* CuHfIr (space group Cmcm): PET-OMAD-S (machine-learned potential) formation enthalpy -0.6 eV atom⁻¹
* kesterite-type copper zinc germanium sulfide, biaxially strained by +1.5% in the (110) plane: PBEsol strain energy 3.966 meV/atom, average in-plane normal stress (+ tensile, − compressive) 2.303 GPa
* INaO₆Pt (space group P312): MACE-MPA-0 (machine-learned potential) shear modulus (VRH average) 27.76 GPa, modulus of elasticity (Hill average) 69.12 GPa, elastic modulus C11 162.5 GPa, elastic modulus C12 60.55 GPa, elastic modulus C13 18.08 GPa, elastic modulus C33 30.87 GPa
* AlGaIn₂P₄ (space group Cm): evGW0@PBEsol theoretical bandgap 1.9 eV; vs observed: Al0.25Ga0.25In0.5P (alloy, F-43m): band gap = 2.25 eV (disordered alloy, at direct-indirect crossover composition)